{"compound": "tetragonal Sc₄Pd₄SnPb", "space_group": "P4/m", "method": "DFT (LDA)", "remark": "doubtful: it includes the strain energy of another functional's geometry", "mixing enthalpy with respect to P4/mbm Sc₂Pd₂Sn and P4/mbm Sc₂Pd₂Pb [meV/atom]": -0.655}